Simulation summary

* Ni_4 on tetragonal W₂N (β-Mo₂N type), clean (001) surface, without surface reaction: GGA-PBEsol (remark: the same calculation in r2SCAN+rVV10 missed its lab check; rests on an intact structure that is metastable against reacting with the surface; the surface is metastable, as it has a lower form) energy of the heaped or upright form less the flat-lying form 1.90 eV
* interstitial hydrogen at the coincidence boundary between CoAl(110) and the Si-terminated (111) surface of 3C-SiC, most favorable segregation site, 1 solute per 0.90 nm², supercell with 8:11 surface cells, rotation angle 12.4°, in-plane strains in SiC of 3.1% and -3.3%: r²SCAN (remark: an idealized interface, with no sites tried inside the SiC; the host has moments that may be an artifact; may not be fully relaxed; the interface was relaxed in a higher electronic state) shortest H-Co distance from the solute 1.60 Å, shortest H-Al distance from the solute 2.03 Å, shortest H-Si distance from the solute 2.07 Å, atoms-in-molecules (AIM) charge of the H solute atom -0.42 e, Voronoi volume of the H solute 8.0 Å3
* one Pt atom on free-standing monolayer 1H-WSe2 with O in place of one Se of the upper face: rev-vdW-DF2 on r²SCAN+rVV10 geometries (remark: the same calculation in r2SCAN+rVV10 missed its lab check) binding energy at the global-minimum site with respect to the free atom, positive if bound 2.68 eV, energy at the penetration transition state, referenced to the free atom -0.09 eV, energy of the lowest-energy site referenced to the adatom on the pristine sheet -0.02 eV, E_TS for penetration vs. adatom on the pristine sheet 2.58 eV
* splitting of surface-bound NH₃ into surface-bound NH₂ and H on the molybdenum (110) surface already carrying 1.7 cyclopentadienyl ligands per square nanometer, in-plane cell area 1.75 nm²: harmonic transition-state theory on rev-vdW-DF2 (remark: this method missed its lab check on clean surfaces' barriers) log10(k_f/s⁻¹) at 200 °C 5.8, log10(k_f/s⁻¹) at 300 °C 6.9, log10(k_f/s⁻¹) at 400 °C 7.7, log10 of the reverse rate constant in s⁻¹ at 300 °C, per site at unit coverages -1.3
* the gas-phase ion-pair formation e⁻ + RhCl → Rh⁺ + Cl⁻ + e⁻: ωB97M-V//ωB97X-D3(BJ) (remark: not checked against measurements; an atom's spin-orbit lowering may be too small) thermochemical threshold at 0 K 7.25 eV
* Ga₂NiLa in Cmmm, no. 65, r2SCAN-relaxed structure, a < c < b: LAK + Boltzmann transport with a constant mean free path (remark: the same calculation in r2SCAN missed its lab check; so anisotropic that a polycrystal's value can lie far from the mean) 1/(e·abs(mean R_H)) at 295 K 6.96 ×10²² cm⁻³, ratio of Hall mobility to mean free path (in nm) at 295 K 0.640 cm²/(V s)
* α-Al2O3 in R-3c, interstitial Fe, charge +1, spin 3/2, about Ci symmetry, nucleus: Al with 6 O at 1.84 to 2.03 Å and 1 Fe at 2.19 Å, 2.19 Å from the atom with the most spin, mean of 2 alike: r²SCAN on HSE06 geometries (remark: the isotropic part lacks core polarization) isotropic ²⁷Al HFCC -23.9 MHz, ²⁷Al anisotropic hyperfine constant b (A∥ = a + 2b) 0.76 MHz
* Ruddlesden-Popper Sr3Ti2O7, (001) film at -3% biaxial strain, space group Ccce, the ideal Ruddlesden-Popper cell's axes a ≤ b: PBEsol on r²SCAN+rVV10 geometries (remark: this method missed its lab check) high-frequency dielectric constant along a 5.63, ε^∞_bb 5.63, cc component of the high-frequency dielectric tensor ε_∞ 5.19